DFT results

[r2SCAN meta-GGA] Ba₂Br₆RbTl (R3), on the lattice of KTlBa2Br6: static dielectric constant κ = 6.6